* cotunnite-type CaH₂ in Pnma, #62, Sc_{Ca}, Δμ at the growth limit of lowest defect ΔHf: r²SCAN with HSE06 band edges (remark: further charges may be stable) formation energy with Fermi level in mid gap -0.19 eV
* Ag1 Ba2 Si3 (011) in Fddd, #70, top layer Ag, then Si: r2SCAN meta-GGA surface energy 0.63 J/m²
* Co₂Mn₀.₇₅Hf₀.₂₅Sn in Fm3̄m, #225, random solid solution: r2SCAN meta-GGA mixing energy 16.8 meV/atom, interaction parameter 0.358 eV per shared site, net spin moment 1.07 μB/atom, density 9.79 g/cm³, volume above Vegard's law 0.4 %
* Cu1 Se2 Y1 in C2/m, #12, Hᵢ: DD-RSH-CAM transition level above valence band (+1/-1) 1.17 eV, transition level below conduction band (+1/-1) 1.07 eV
* kesterite Ag₂ZnSiSe₄, v_{Ag}, multiplicity 2, Wyckoff letter c, fractional position 0, 0.5, 0.25: DD-RSH-CAM transition level above valence band (0/-1) 0.09 eV, transition level below conduction band (0/-1) 2.37 eV
* Ca1 O4 V2 in P2₁/c, #14: r²SCAN+U net moment 0.00 μB per atom
* CdSO₄·H₂O in P2₁/c, #14, Ag_{Cd}: r²SCAN with HSE06 band edges zero phonon line (electron capture at charge 0) 3.27 eV, relaxation energy (electron capture at charge 0) 1.23 eV, mean phonon energy (electron capture at charge 0) 88 meV, classical barrier to nonradiative capture (electron capture at charge 0) 0.84 eV, emission peak if radiative (electron capture at charge 0) 2.04 eV, emission width at 300 K (electron capture at charge 0) 0.80 eV
* NaAu(CN3S2)2·3H2O in P-1, (010) surface, ending in N over N and NH: r²SCAN+rVV10 outer atoms move out from slab middle (N) 0.08 Å
* Ta3Al2C in P4132, (111) surface, ending in Ta2C (out of Ta3C) over Al: r2SCAN meta-GGA work function 3.95 eV
* scheelite-type YVO₄, Oᵢ, Δμ at the growth limit of lowest defect ΔHf: r²SCAN with HSE06 band edges formation energy with Fermi level in mid gap 2.94 eV
* antipolar orthorhombic ZrO₂, C_{O}, multiplicity 8, Wyckoff letter c, fractional position 0.0, 0.02, 0.74: DD-RSH-CAM transition level above valence band (+4/+3) 3.40 eV, transition level below conduction band (+4/+3) 2.89 eV
* Ba1 Ca2 Se4 Sr1 (311̄) in P2/m, #10, top layer Ba1 Ca2 Se4 Sr1, then Ba1 Ca2 Se4 Sr1, from the bulk band edges: HSE06 hybrid DFT ionization potential 5.08 eV
* anti-Ruddlesden-Popper Sr₄P₂O (001) in I4/mmm, #139, top layer Sr, then P: r²SCAN+rVV10 outer atoms move out from slab middle (Sr) -0.05 Å
* GdAl₀.₇₅Ga₀.₂₅O₃ in Pnma, #62, random solid solution: r2SCAN meta-GGA mixing energy 5.2 meV/atom, interaction parameter 0.138 eV per shared site, net spin moment 0.00 μB/atom, density 7.62 g/cm³, volume above Vegard's law 0.1 %
* Ag1 In1 O8 S2 in C2/m, #12, Ag_{In}, Δμ at the growth limit of lowest defect ΔHf: r²SCAN with HSE06 band edges (remark: further charges may be stable) formation energy with Fermi level at valence band top (charge -1) 1.52 eV, formation energy with Fermi level at valence band top (charge -2) 4.33 eV
* sulvanite-type Cu₃VSe₄, Va_{Se}, Δμ at the growth limit of lowest defect ΔHf: r²SCAN with HSE06 band edges (remark: further charges may be stable) formation energy with Fermi level at valence band top (charge +1) 1.84 eV, formation energy with Fermi level at valence band top (charge 0) 2.64 eV